Q: What does r²SCAN+rVV10 give for SF6 adsorbate on the clean (0001) surface of cobalt (coverage 1.19 per nm², intact) (remark: this method missed its lab check; at best metastable, as a reacted form is lower in r2SCAN+rVV10)?
A: The adsorption energy (negative if bound) is -0.28 eV.

Task: estimate the RPA@PBEsol//r²SCAN+rVV10 result for RuO4 adsorbed on TiN(111), with a full layer of NH in the places of the next N (coverage 1.08 per nm², intact) (remark: not checked against measurements; an idealized termination; a bond of the surface opens).
Answer: adsorption energy (negative if bound) -2.43 eV

Task: estimate the RPBE//rev-vdW-DF2 result for MoO2Cl2_ad on the Si termination of tetragonal MoSi2(112) already bearing Cl adatoms at an areal density of 4.8 nm⁻² (1.24 nm² cell) (remark: the same calculation in rev-vdW-DF2 missed its lab check on clean surfaces; the surface itself rearranges; the layer rearranges into a higher form than its reference, and a lower one may exist).
Answer: adsorption energy (negative if bound) 1.21 eV

Task: estimate the ωB97M-V//r²SCAN+rVV10 result for F2 on mixed F/NH-terminated β-Si3N4(0001), 6.0 F and 6.0 NH per nm² (coverage 0.67 per nm², intact) (remark: not checked against measurements; at best metastable, as a reacted form is lower in r2SCAN+rVV10).
Answer: adsorption energy (negative if bound) -0.15 eV

Q: What does RPBE-D3//r²SCAN+rVV10 give for AlMe3 adsorbed on fluorinated monoclinic HfO2(-111), with 18.3 F per nm² (coverage 0.76 per nm², intact) (remark: not checked against measurements; partly dissociated, with a bond stretched by over 18%; counts from the monomer, though the vapour can be largely dimers; the surface is metastable, as it has a lower form; at best metastable, as a reacted form is lower in r2SCAN+rVV10; a bond of the surface opens)?
A: The adsorption energy (negative if bound) is -0.40 eV.

Task: estimate the HSE06-D3//r²SCAN+rVV10 result for AlEt3 adsorbed on bare Ge(100), with buckled dimers (p(2×2)) (coverage 0.78 per nm², intact) (remark: the same calculation in r2SCAN+rVV10 missed its lab check; counts from the monomer, though the vapour can be largely dimers; at best metastable, as a reacted form is lower in r2SCAN+rVV10).
Answer: adsorption energy (negative if bound) -1.45 eV

Task: estimate the rev-vdW-DF2//r²SCAN+rVV10 result for SiCl4 adsorbate on a bare α-Al2O3(1-102) slab (coverage 0.82 per nm², intact) (remark: not checked against measurements; a bond of the surface opens).
Answer: adsorption energy (negative if bound) -1.75 eV

Task: estimate the r²SCAN+rVV10//rev-vdW-DF2 result for C2H6 adsorbed on the Mo(321) surface (remark: the same calculation in rev-vdW-DF2 missed its lab check).
Answer: adsorption energy (negative if bound) -0.51 eV and formation energy (against CH4(g) and H2(g)) 0.30 eV

Q: What does optB88-vdW//rev-vdW-DF2 give for the cyclo[CH2CH2CH2CH2CH2CH2] surface species on copper (111) (remark: the same calculation in rev-vdW-DF2 missed its lab check)?
A: The adsorption energy (negative if bound) is -0.61 eV and the formation energy (against CH4(g) and H2(g)) is 3.21 eV.

Q: What does r²SCAN+rVV10 give for H2 on the bare (101) surface of anatase TiO2 (coverage 0.86 per nm², intact)?
A: The adsorption energy (negative if bound) is -0.16 eV.

Task: estimate the rev-vdW-DF2//r²SCAN+rVV10 result for BuNH2 adsorbed on α-cristobalite SiO2(101) with 4.9 single silanols per nm² (coverage 0.61 per nm², intact) (remark: the same calculation in r2SCAN+rVV10 missed its lab check).
Answer: adsorption energy (negative if bound) -1.01 eV

Task: estimate the RPBE-D3//r²SCAN+rVV10 result for Ti(OMe)4 adsorbed on hydroxylated monoclinic ZrO2(-111), with 4.5 bridging OH per nm² (coverage 0.75 per nm², intact) (remark: not checked against measurements; counts from the monomer, though the vapour can be largely dimers; a bond of the surface opens).
Answer: adsorption energy (negative if bound) -2.74 eV

Q: What does RPBE//rev-vdW-DF2 give for CO2 on Al/Ni-terminated NiAl(110) with 8.5 preadsorbed CO per nm² (0.94 nm² cell) (remark: the same calculation in rev-vdW-DF2 missed its lab check on clean surfaces)?
A: The adsorption energy (negative if bound) is 0.14 eV.

Task: estimate the rev-vdW-DF2//r²SCAN+rVV10 result for AlMeCl2 adsorbed on a free monolayer of MoS2 (coverage 0.72 per nm², intact) (remark: not checked against measurements; counts from the monomer, though the vapour can be largely dimers).
Answer: adsorption energy (negative if bound) -0.61 eV

Task: estimate the ωB97M-V//r²SCAN+rVV10 result for NEt3 adsorbed on bare Cu2O(111) (coverage 0.81 per nm², intact).
Answer: adsorption energy (negative if bound) -1.93 eV

Q: What does CCSD(T)-corrected RPA+rSE//r²SCAN+rVV10 give for SiH4 on Si(100)-(2×1) bearing an OH–H pair on every dimer in the same-side (non-alternating) arrangement along the row (coverage 0.85 per nm², intact) (remark: not checked against measurements)?
A: The adsorption energy (negative if bound) is -0.25 eV.

Task: estimate the optB88-vdW//rev-vdW-DF2 result for RuCl2(CO)3 adsorbed on the Ru(0001) surface (remark: the same calculation in rev-vdW-DF2 missed its lab check; some starts fell apart, so it may be short-lived).
Answer: adsorption energy (negative if bound) -4.75 eV and formation energy (against Ru(s), CH4(g), H2O(g), HCl(g) and H2(g)) 0.86 eV

Task: estimate the ωB97M-V//r²SCAN+rVV10 result for MgCp2 adsorbed on AlN(0001), with NH2 on three in four of the top Al atoms and NH3 on the rest (coverage 1.00 per nm², intact) (remark: not checked against measurements; the slab has an unscreened polarization field).
Answer: adsorption energy (negative if bound) -0.61 eV

Q: What does r²SCAN+rVV10//rev-vdW-DF2 give for TaBr3 adsorbed on the (10-12) facet of TaSi2 with Si as the terminating layer (remark: the same calculation in rev-vdW-DF2 missed its lab check; the surface itself rearranges)?
A: The adsorption energy (negative if bound) is -4.74 eV and the formation energy (against Ta(s), HBr(g) and H2(g)) is -4.93 eV.

Task: estimate the optB88-vdW//rev-vdW-DF2 result for Al(CH3)2Cl adsorbed on Al-terminated θ-CuAl2(001) precovered with 2.2 acac per nm² (1.83 nm² cell, acac: acetylacetonate) (remark: the same calculation in rev-vdW-DF2 missed its lab check on clean surfaces; the surface itself rearranges; the layer has a lower arrangement that the search missed).
Answer: adsorption energy (negative if bound) -1.79 eV

Q: What does HSE06-D3//r²SCAN+rVV10 give for AlEt3 adsorbed on 4H-SiC(0001), with one H on each top Si atom (coverage 1.02 per nm², intact) (remark: not checked against measurements; counts from the monomer, though the vapour can be largely dimers)?
A: The adsorption energy (negative if bound) is -0.77 eV.

Task: estimate the RPBE//rev-vdW-DF2 result for Co(acac)2 adsorbed on Si-terminated CoSi2(111) precovered with 4.0 Si per nm² (1.49 nm² cell, acac: acetylacetonate) (remark: the same calculation in rev-vdW-DF2 missed its lab check on clean surfaces).
Answer: adsorption energy (negative if bound) 0.08 eV

Q: What does optB88-vdW//rev-vdW-DF2 give for Si-terminated HfSi(210) (lattice constants b < c < a) with adsorbed NH3 (remark: the same calculation in rev-vdW-DF2 missed its lab check)?
A: The adsorption energy (negative if bound) is -1.32 eV.

Q: What does r²SCAN+rVV10//rev-vdW-DF2 give for AlCl2I on Al/Co-terminated CoAl(110) (remark: the same calculation in rev-vdW-DF2 missed its lab check; a pose with a barely broken bond is lower; some starts fell apart, so it may be short-lived; the slab's lower magnetic state isn't used)?
A: The adsorption energy (negative if bound) is -2.58 eV and the formation energy (against Al(s), HCl(g), HI(g) and H2(g)) is -5.60 eV.

Q: What does RPA@PBEsol//r²SCAN+rVV10 give for SiH4 adsorbed on bare C54-TiSi2(001) (coverage 0.64 per nm², intact) (remark: not checked against measurements; the thin slab distorts; the surface is metastable, as it has a lower form)?
A: The adsorption energy (negative if bound) is -0.58 eV.

Q: What does rev-vdW-DF2 give for CF3 adsorbate on the clean (111) surface of rhodium (coverage 1.01 per nm², intact) (remark: the same calculation in r2SCAN+rVV10 missed its lab check)?
A: The adsorption energy (negative if bound) is -2.29 eV.

Q: What does r²SCAN+rVV10 give for SiH4 adsorbed at the bare (110) facet of InP (coverage 0.68 per nm², intact) (remark: this method missed its lab check)?
A: The adsorption energy (negative if bound) is -0.36 eV.

Q: What does ωB97M-V//r²SCAN+rVV10 give for ZnEt2 adsorbed on bare wurtzite ZnO(10-10) (coverage 0.54 per nm², intact) (remark: not checked against measurements; at best metastable, as a reacted form is lower in r2SCAN+rVV10)?
A: The adsorption energy (negative if bound) is -1.74 eV.

Task: estimate the r²SCAN+rVV10 result for H2O adsorbed at the bare (100) facet of MgO (coverage 0.71 per nm², intact).
Answer: adsorption energy (negative if bound) -0.65 eV

Q: What does optB88-vdW//rev-vdW-DF2 give for SiO on Al/Rh-terminated RhAl(110) (remark: the same calculation in rev-vdW-DF2 missed its lab check)?
A: The adsorption energy (negative if bound) is -2.73 eV and the formation energy (against H2O(g), SiH4(g) and H2(g)) is -1.51 eV.